First-principles data

[DFT-r2SCAN] Pb3Sb3O11 in Pn-3: total magnetic moment per atom = 0.00 μB per atom